compound, space group, system, method, remark, result
a (001) superlattice of perovskite SrTiO3 and BaTiO3, -, "3 and 1 cation planes in turn, stress-free, space group Cm, pseudocubic axes a ≤ b", r2SCAN+rVV10, not checked against measurements; its symmetry isn't settled, lattice parameter a 3.922 Å; b-axis length 3.922 Å; c lattice parameter 3.928 Å; Vf.u. 60.43 Å^3; mean interoctahedral B–X–B bond angle 175.3 deg; maximum deviation of the cell angles from 90° 0.1 deg
LaAu2, "P6/mmm, No. 191", -, RPBE, the lattice has imaginary phonons at 295 K in one or more functionals, lattice parameter a 4.835 Å; c lattice constant 3.777 Å
wurtzite AlN doped with 50% Sc on the cation sites, -, "film orientation (0001), +1% biaxial strain, Al24Sc24N48 simulation cell, one quasi-random structure", r2SCAN+rVV10, not checked against measurements, lattice parameter a 3.418 Å; c-axis lattice constant 4.706 Å
"ytterbium-doped AlN, hexagonal BN-like polymorph with planarity enforced, 4.17% cation-site doping", -, "relaxed lattice parameters and positions (zero stress), one Al46Yb2N48 SQS, no configurational averaging", LDA, not checked against measurements, lattice parameter a 3.302 Å; c-axis lattice constant 4.143 Å
zinc-blende-type Al0.75Sc0.25N alloyed with Ga at a cation fraction of 16.7%, -, "relaxed lattice parameters and positions (zero stress), one Al28Sc12Ga8N48 SQS, no configurational averaging", PBEsol, -, lattice parameter a 4.514 Å
wurtzite GaN with Zn on 25% of the cation sites and Mo on 8.33% of the cation sites, -, "stress-free, one quasi-random Ga32Zn12Mo4N48 cell", r2SCAN, not checked against measurements, lattice parameter a 3.227 Å; c-axis lattice constant 5.230 Å
polar o-HfO2 co-doped on the cation sublattice with Sc (6.25%) and W (3.12%), -, "relaxed lattice parameters and positions (zero stress), one Hf29Sc2WO64 SQS, no configurational averaging", r2SCAN+rVV10, not checked against measurements, lattice parameter a 5.228 Å; b-axis lattice constant 5.008 Å; c-axis lattice constant 5.039 Å
polar orthorhombic (Pca21) Hf0.5Zr0.5O2 with Y on 6.25% of the cation sites and Ta on 6.25% of the cation sites, -, "(001) film at -2% biaxial strain, one quasi-random Hf14Zr14Y2Ta2O64 cell", PBEsol, not checked against measurements, lattice parameter a 5.142 Å; b-axis lattice constant 4.943 Å; c-axis lattice constant 5.138 Å